Computed values

formula & case & functional & remark & result \\
\hline
WOCl$_{2}$(a) → WCl$_{2}$(a) + O(a) on the W(110) facet & - & RPBE//rev-vdW-DF2 & no saddle, as the path falls straight to the products & proposed-path barrier height above the adsorbed initial state 0.48 eV \\
reaction Ti(N(CH3)2)3(Cp)* → Ti(N(CH3)2)3* + (Cp)* on Al-terminated γ-TiAl(110) & - & RPBE//rev-vdW-DF2 & no saddle, and the path may rise further; the reactant is unbound in this method, so this means little & proposed-path barrier height above the adsorbed initial state 0.90 eV \\
elementary step MoO$_{2}$Cl$_{2}$* → MoO$_{2}$Cl* + Cl* on C$_{2}$H$_{5}$-covered Mo(110) with 3.6 preadsorbed C$_{2}$H$_{5}$ per nm² & surface cell area 1.12 nm² & r2SCAN+rVV10//rev-vdW-DF2 & the same calculation in rev-vdW-DF2 missed its lab check on clean surfaces' barriers; it may split as it lands; no saddle, and the path may rise further & proposed-path barrier height above the adsorbed initial state 0.16 eV \\
Al(CH$_{3}$)$_{2}$Cl* → Al(CH$_{3}$)$_{2}$* + Cl* on Al/Co-terminated CoAl(110) & - & rev-vdW-DF2 & this method missed its lab check; it probably has a faster way to split; no saddle was found on the path & proposed-path barrier height above the adsorbed initial state 0.00 eV; top of the proposed energy profile, with the gas-phase reactant as the zero of energy -1.55 eV \\
the reaction O2* → 2 O* on Ru(0001) precovered with 5.9 O per nm² & 1.02 nm² cell & rev-vdW-DF2 & this method missed its lab check on clean surfaces' barriers; no saddle, as the path falls straight to the products; the top lies below the separated reactants or products & proposed-path barrier height above the adsorbed initial state -0.03 eV; peak energy of the proposed pathway relative to the adsorbed products at infinite separation 2.78 eV \\
dissociation of adsorbed AlI$_{3}$ into AlI$_{2}$* and I* on Al-terminated θ-CuAl$_{2}$(001) & - & RPBE//rev-vdW-DF2 & an earlier saddle may be higher; no saddle was found on the path & proposed-path barrier height above the adsorbed initial state 0.25 eV; top of the proposed energy profile, with the gas-phase reactant as the zero of energy -1.04 eV \\
dissociation of adsorbed Al(C$_{2}$H$_{5}$)$_{2}$ into adsorbed Al(C$_{2}$H$_{5}$) and C$_{2}$H$_{5}$ on the Al-terminated Al$_{3}$Ta(110) surface & - & RPBE//rev-vdW-DF2 & no saddle was found on the path; the top lies below the separated reactants or products & proposed-path barrier height above the adsorbed initial state 0.10 eV \\
SiOC(CH$_{3}$)(CHC(CH$_{3}$)(O))_ad → acac_ad + Si_ad on iridium (211) & acac: acetylacetonate & optB88-vdW//rev-vdW-DF2 & the same calculation in rev-vdW-DF2 missed its lab check; a much lower path may exist; an earlier saddle may be higher; no saddle, and the path may rise further & proposed-path barrier height above the adsorbed initial state 1.32 eV \\
the reaction CoH(PF3)* → CoH* + PF3* on Co/Si-terminated CoSi(100) & - & r2SCAN+rVV10//rev-vdW-DF2 & the same calculation in rev-vdW-DF2 missed its lab check; the energy of spin polarization is rev-vdW-DF2's; no saddle, as the path falls straight to the products; the slab's lower magnetic state isn't used & proposed-path barrier height above the adsorbed initial state 0.06 eV \\
reaction Ti(CH2)(CH3)Cp2* → Ti(CH3)Cp2* + CH2* on Al-terminated Al3Ti(110) & - & r2SCAN+rVV10//rev-vdW-DF2 & the same calculation in rev-vdW-DF2 missed its lab check; may include the slab's own magnetism; no saddle was found on the path & proposed-path barrier height above the adsorbed initial state 0.53 eV \\
reaction Ta((CH3)3CN)(N(CH3)2)2N* → Ta((CH3)3CN)(N(CH3)2)2* + N* on N-terminated ε-TaN(10-11) & - & rev-vdW-DF2 & this method missed its lab check; no saddle was found on the path & proposed-path barrier height above the adsorbed initial state 0.57 eV \\
decomposition CH$_{3}$CCH* → CH$_{2}$CCH* + H* over Si-terminated PtSi(011), indexed with b < a < c & - & optB88-vdW//rev-vdW-DF2 & the same calculation in rev-vdW-DF2 missed its lab check; no saddle, as the path falls straight to the products & proposed-path barrier height above the adsorbed initial state 1.49 eV; top of the proposed energy profile, with the gas-phase reactant as the zero of energy -0.73 eV \\
the reaction Mo(N(CH3)2)3N* → Mo(N(CH3)2)3* + N* on Mo/N-terminated β-Mo2N(001) & - & rev-vdW-DF2 & this method missed its lab check; no saddle, as the path falls straight to the products & proposed-path barrier height above the adsorbed initial state 0.85 eV \\
PH$_{2}$(a) → PH(a) + H(a) on the Rh(211) facet & - & rev-vdW-DF2 & this method missed its lab check; no saddle, as the path falls straight to the products & proposed-path barrier height above the adsorbed initial state 0.08 eV \\
reaction Ni(cyclo[C(CHCH3)CHCHCHCH])(EtCp)* → Ni(EtCp)* + cyclo[C(CHCH3)CHCHCHCH]* on Al/Ni-terminated NiAl(110) & - & r2SCAN+rVV10//rev-vdW-DF2 & the same calculation in rev-vdW-DF2 missed its lab check; no saddle, as the path falls straight to the products & proposed-path barrier height above the adsorbed initial state 0.26 eV \\
the reaction SiClF* → SiF* + Cl* on Si/Ti-terminated C54-TiSi2(131) (axes a < b < c) & - & rev-vdW-DF2 & this method missed its lab check; no saddle was found on the path & proposed-path barrier height above the adsorbed initial state 0.02 eV \\
SiCl$_{2}$I$_{2}$* dissociation to SiClI$_{2}$* + Cl* over Si-terminated TiSi(210) (lattice constants b < c < a) & - & RPBE//rev-vdW-DF2 & an adsorbate has partly split; it probably has a faster way to split; no saddle was found on the path & proposed-path barrier height above the adsorbed initial state 0.14 eV \\
*SiHF$_{2}$ → *SiF$_{2}$ + *H on t-MoSi$_{2}$(112) (tetragonal phase, Si-terminated) & - & optB88-vdW//rev-vdW-DF2 & the same calculation in rev-vdW-DF2 missed its lab check; no saddle, as the path falls straight to the products & proposed-path barrier height above the adsorbed initial state 0.45 eV \\
reaction Ti(N(CH3)2)2(NH)Cl* → Ti(N(CH3)2)2(HCl)N* on N/Ti-terminated TiN(100) & - & optB88-vdW//rev-vdW-DF2 & the same calculation in rev-vdW-DF2 missed its lab check; probably too high; no saddle, and the path may rise further; the top lies below the separated reactants or products & proposed-path barrier height above the adsorbed initial state 2.53 eV \\
the reaction SiI2N(C(CH3)(NCH3))(CH3)* → SiIN(C(CH3)(NCH3))(CH3)* + I* on Si-terminated NiSi2(111) & - & rev-vdW-DF2 & this method missed its lab check; no saddle was found on the path & proposed-path barrier height above the adsorbed initial state 0.00 eV \\